Calculated properties

At the r2SCAN level, a (20-21) slab of Al1 Pt1 Zr1 (space group P-62m) shows a surface formation energy of 1.9 J/m². At the rev-vdW-DF2 level, Hf1 S1 Te1 (space group P-3m1) shows a net magnetic moment μ of 0.0 μB per atom. According to the study of adsorption in BEEF-vdW (on RPBE's structures), a (10-12) slab of Cu1 Pb1 Sm1 (space group P6_3mc) has a standard deviation σ_BEEF of the binding energy of adsorbed OH of 0.30 eV, a BEEF-vdW ensemble uncertainty in the Cl adsorption energy of 0.22 eV and a BEEF-vdW error estimate for the adsorption energy of Cl relative to that of OH of 0.14 eV. At the HSE06 level, Bi4Zr3O12 (space group Ccc2) shows a formation energy of -2.2 eV atom⁻¹. According to r²SCAN+rVV10, Al1 Cl8 Nb1 (space group Cmcm) has an atomic volume of 27 Å³/atom. At the HSE06 level, Ba3OsN3 (space group P63/m) shows a calculated VBM–CBM gap of 0.5 eV. At the r²SCAN+rVV10 level, the (101) surface of ThWSn2 (space group Pnma) shows a workfunction of 3.8 eV. According to r2SCAN, a (1 1 -2) slab of Ga1 La1 Ni3 Pd1 (space group P2/m) (slab: large) has a H2O adsorption energy (r2SCAN) of -0.90 eV, a NH3 adsorption energy (r2SCAN) of -0.95 eV and an adsorption energy of H2O relative to that of NH3 at the r²SCAN level of 0.046 eV. According to r²SCAN+rVV10, Al4 Ge2 La1 Ru1 (space group P4/mmm) has an equilibrium crystal shape (ECS) elongation of 1, a Wulff shape flatness of 1.346, an area fraction of the dominant facet family in the Wulff shape of 60 %, a mean surface energy of the equilibrium morphology of 1.23 J/m², a formation energy at a particle size of 5 nm of -0.411 eV atom⁻¹ and a Wulff shape sphericity Ψ of 0.93. At the r²SCANh level, BaZn2O3 (space group Immm) shows a net magnetic moment μ of 0.0 μB per atom. According to r2SCAN, a (0 1 -3) slab of C16 La1 Ta8 Ti7 (space group P-1) has a workfunction of 3.4 eV. At the HSE06 level, Ho12 S28 Si5 (space group P1) (remark: 4f levels left out) shows a calculated VBM–CBM gap of 2.7 eV. At the r2SCAN level, the (102) surface of LaCuOSe (space group P4/nmm) shows an E_vac − E_VBM of 3.6 eV. According to r²SCAN+rVV10, Bi2 Ga1 Te1 (space group P4/mmm) has a mass per unit volume of 8.42 g/cc, a decomposition energy ΔE_d (compound minus competing phases) of 208 meV/atom, an energy of cohesion of 2.66 eV atom⁻¹ and a N(E_F) of 0.59 per eV per atom. According to r²SCAN, at 300 K with vibrations, Ga3 Sc4 Si1 (space group Pmm2) has a phonon-corrected volume V at room temperature from the r2SCAN meta-GGA of 19.67 Å³/atom. According to r2SCAN, Ti3AlC2 (space group P63/mmc) has a mass per unit volume of 4.25 g/cc, an energy of cohesion of 6.36 eV atom⁻¹ and a N(E_F) of 0.279 per eV per atom. Experiment gives it a density of 4.21 g/cm³.